When a (100)-oriented orthorhombic Ge2Si2C surface [Imm2] (5.4 Å thick layer) is calculated with r²SCAN (remark: doubtful: the cells may differ in a second way, such as a distortion that only some of them made, so their differences needn't come from the stated change), the electronic density of states near the Fermi level (within about 0.2 eV) is 0.315 states/eV per atom.
When CaCu2O3 [Pmmn] is calculated with SevenNet-0 (machine-learned potential), the enthalpy of formation is -1.4 eV/atom.
When cadmium incorporated on the molybdenum sublattice in D019 MoCo3 [P63/mmc] (site fraction 1/6) is calculated with PET-OMat-S (machine-learned potential), the energy of substitution is 2.0 eV.
We ran r²SCAN on LaZrGe [P4/nmm] and found that its cell length a is 4.313 angstrom and its c is 8.301 angstrom.
When an ultrathin sheet of W2MoS4Te2 is calculated with SCAN (remark: doubtful), the electron affinity is 3.4 eV.
When the (001) surface of Pt5NiCu6 [Immm] (11.4 Å film) is calculated with rMS-RPBEl (remark: doubtful), the workfunction is 5.1 eV.
We ran r²SCAN on a (110)-oriented tetragonal MoCo3Al2 surface [P4/mmm] (5.8 Å thick layer) and found that its electronic density of states near the Fermi level (within about 0.2 eV) is 0.883 states/eV per atom.
We ran r²SCAN+rVV10 on a neutral Ni vacancy in PtPd4Ni4 [I4/mmm] (27-atom cell, from the pure elements) and found that its defect formation enthalpy ΔH_f is 1.3 eV.
When tetragonal Ti4IrAg [P4/mmm] is calculated with LDA, the calculated band gap is 0.0 eV.
We ran PET-OMAD-S (machine-learned potential) on tetragonal ordered Hf1.5Zr0.5Rh [P4/mmm] and found that its lowest optical-branch frequency at the BZ center (negative for an imaginary mode) is 61.74 cm-1.
When rhodium incorporated on the magnesium sublattice in akimotoite (magnesium metasilicate) [R-3] (site fraction 1/14) is calculated with HSE, the calculated electronic gap between occupied and empty levels is 2.212 eV and the total spin magnetic moment of the cell is 1 μB.
We ran GGA-PBEsol on Nb4Mo3Rh [Pmmm] and found that its electronic density of states near the Fermi level (within about 0.4 eV) is 0.677 states/eV per atom.